Simulation summary

At the mBEEF level, Au2ClF3 in C2 (C2 order with 50% unlike pairs) shows an average DOS within approximately ±0.4 eV of the Fermi level of 0.379 states/eV per atom.
According to r²SCAN+rVV10, monoclinic PbGe5Se8 in C2/m has an average DOS within approximately ±0.4 eV of the Fermi level of 0.446 states/eV per atom.